Simulation summary

DFT (PBEsol) gives a neutral vacant Al site (Va_{Al}) in AuAl (space group No. 129) (supercell of 32 atoms, under aluminum-rich conditions) a defect formation energy of 0.70 eV. r2SCAN+rVV10 predicts that a neutral Sn antisite on the In site (Sn_{In}) in Au4Ag5InSn2 (space group No. 156) (48-atom simulation cell, with respect to the elemental phases) has a defect formation energy of 0.33 eV. r2SCAN-L gives a neutral vacant Se site (Va_{Se}) in NiAs-type magnesium selenide (supercell of 36 atoms, under selenium-rich conditions) a defect formation energy of 4.46 eV. r2SCAN+SOC gives a neutral Y-on-Al antisite (14-fold site) in LaY4Al5 (space group P4/mmm) (40-atom cell, from the pure elements) (remark: doubtful: it includes the strain energy of another functional's geometry) a defect formation energy of 1.58 eV. r2SCAN+rVV10 predicts that a neutral vacant Co site (Va_{Co}) (11-fold site) in Co2PtCu4Al3 (space group No. 156) (30-atom simulation cell, with respect to the elemental phases) has a defect formation energy of -0.16 eV. DFT-LDA gives a neutral Ta antisite on the Ir site (Ta_{Ir}) in MgTaIr2 (space group No. 123) (32-atom simulation cell, with respect to the elemental phases) (remark: doubtful: it includes the strain energy of another functional's geometry) a defect formation energy of 1.99 eV. r2SCAN+D3(BJ) predicts that a neutral Ge vacancy (site 1 of 2) in SnGe3O8 (space group P2/m) (48-atom cell, from the pure elements) has a defect formation energy of 12.64 eV. DFT (r2SCAN) predicts that a neutral Sb vacancy in FrSbO3 (space group P-1) (30-atom cell, from the pure elements) (remark: doubtful: the cell isn't fully relaxed) has a defect formation energy of 13.05 eV.